DFT results

cubic strontium titanium trioxide [#221], (001) in-plane biaxial strain of -1.5% by rigid-ion Morse (force field) -> energy relative to the unstrained cell 4.572 meV/atom, mean in-plane stress, positive in tension -4.146 GPa
h-BN [P63/mmc], -2.4% uniaxial strain along [0001], other dimensions held by DFT (LDA) -> energy relative to the unstrained cell 0.985 meV/atom, uniaxial stress, positive in tension -0.906 GPa
double perovskite MgLa2TiO6, (001) in-plane biaxial strain of -3% by PET-MAD-S 1.6 (machine-learned potential) -> energy relative to the unstrained cell 20.04 meV/atom, mean in-plane stress, positive in tension -8.978 GPa
beta-Ga2O3 [C2/m], -1% uniaxial strain along [010] by GFN1-xTB (tight binding) -> energy relative to the unstrained cell 0.579 meV/atom, uniaxial stress, positive in tension -1.617 GPa
rhombohedral Hg5SSe4 [#160], +2% strain along the [0001] axis, no transverse cell relaxation by DFT-PBEsol -> energy relative to the unstrained cell 2.851 meV/atom, uniaxial stress, positive in tension 1.645 GPa
Al2SeS [P-6m2], -2.25% biaxial strain in the (0001) plane by PBE+D3(BJ) -> energy relative to the unstrained cell 9.372 meV/atom, mean in-plane stress, positive in tension -3.005 GPa
cubic Cr3Si (trichromium silicide) [#223], (111) in-plane biaxial strain of -2.4% by PET-OMAD-S (machine-learned potential) -> energy relative to the unstrained cell 20.44 meV/atom, mean in-plane stress, positive in tension -12.90 GPa
rhombohedral Mg2TiGeO6 [#146], +1.5% biaxial strain in (0001), no Poisson relaxation by MACE-MPA-0 (machine-learned potential) -> energy relative to the unstrained cell 6.240 meV/atom, mean in-plane stress, positive in tension 6.278 GPa
trigonal TiO2 (titanium(IV) oxide) [#154], uniaxially strained by -0.8% along [1-100] by DFT-PBEsol -> energy relative to the unstrained cell 0.234 meV/atom, uniaxial stress, positive in tension -0.396 GPa
MnFe2Ni9 [P-3m1], +1.5% biaxial strain in the (0001) plane by SevenNet-l3i5 (machine-learned potential) -> energy relative to the unstrained cell 5.693 meV/atom, mean in-plane stress, positive in tension 5.317 GPa
monoclinic Ta2NbVO10 [#6], +2% biaxial strain in (100), no Poisson relaxation by DFT-r2SCAN -> energy relative to the unstrained cell 15.29 meV/atom, mean in-plane stress, positive in tension 9.116 GPa
hexagonal LaAl2B [#180], uniaxially strained by -2% along [11-20] by PET-OMAD-S (machine-learned potential) -> energy relative to the unstrained cell 2.841 meV/atom, uniaxial stress, positive in tension -2.489 GPa